Computed values

compound; space group; system; theory; remark; result
ordered WS1.5Se0.5; -; nanosheet, uniaxial Δa/a0 = +1%, with a the shortest lattice vector; GFN1-xTB (tight binding); -; theoretical lowest direct bandgap 2.072 eV
ordered NiGe0.5Si0.5; Pmc21, #26; -3.6% uniaxial deformation along [100]; RPBE; -; DOS at EF 0.314 states/eV per atom
V2InC; P63/mmc; -; r²SCAN; -; V/N 13 Å^3/atom
ordered Sr0.5Ba0.5ZrO3; P4/mmm, #123; applied [001]–[100] shear of +6.75%; HSE06@PBE; -; theoretical lowest direct bandgap 5.052 eV
Cs2SnI6 double perovskite; -; -; r²SCAN; without LO-TO splitting; highest-frequency Γ mode without LO–TO splitting 158 cm^-1
ordered In0.5Al0.5YN2; P3m1, #156; -1% (0001) biaxial strain; LDA; -; CBM effective mass 0.19 mₑ
PbSnZnTe3; P3m1, #156; -; rev-vdW-DF2; -; V/N 30 Å^3/atom
Fe2PtNi9; P4/mmm; +2% uniaxial strain along [100]; GGA-PBE; -; net spin moment 1.0 Bohr magnetons per atom